Calculated properties

Crystal & System & Theory & Remark & Kinetic energy of the reflected Xe [eV] & Share of its energy that the reflected Xe keeps [%] & Exit angle of the reflected Xe (from the normal) [degrees] & Scattering angle of the reflected Xe (from its incident direction) [degrees] \\
\hline
(100) surface of silicon, initially bare with p(2×2) buckled dimers, after addition of 10.2 chlorine atoms per square nanometer & one impact of a neutral 25 eV Xe atom, incident along the surface normal, on a trajectory passing 1.55 Å from the Cl atom 0.7 Å below the top and 1.81 Å from the Cl atom 1.9 Å below the top, substrate at 0 K & r²SCAN molecular dynamics & not checked against measurements; one trajectory, not a mean & 3.78 & 15.1 & 27 & 153 \\